Q: What does r2SCAN+D4 give for Sc₆NbTe₇Br₇ (#5)?
A: The average volume per atom is 31.4 Å3/atom.

Q: What does HSE06 give for WN₂ (#194)?
A: The E_f is -0.26 eV/atom.

Task: estimate the r2SCAN result for Sr8GeSi7P16 (I-4).
Answer: E_f -0.81 eV/atom

Task: estimate the r2SCAN result for Ta₈Ni₃₂Zn₈C (#160) (treated as non-magnetic).
Answer: D_calc 10.99 g/cc, cohesive energy of the solid 4.90 eV/atom and density of states at the Fermi level 0.799 per eV per atom